{"compound": "SrTiSiO5", "space_group": "C2/c", "method": "HSE", "calculated band gap [eV]": 4.52}
{"compound": "AgGa3Te5", "space_group": "P1, triclinic", "method": "HSE", "calculated band gap [eV]": 1.54}
{"compound": "Sr3Mg4Zn2N6", "space_group": "P-3m1, trigonal", "method": "HSE", "calculated band gap [eV]": 2.25}
{"compound": "MgPdH6", "space_group": "Fm-3m, cubic", "method": "HSE", "calculated band gap [eV]": 2.29}